Computed values

The (11-1) surface of U2GeSe (C2/c) was studied in r²SCAN+D4, where its work function Φ equals 3.12 eV.
Ba32Y15AgO48F16 (Cm) was studied in DFT (r2SCAN), where its cell volume per atom equals 18.6 Å^3/atom.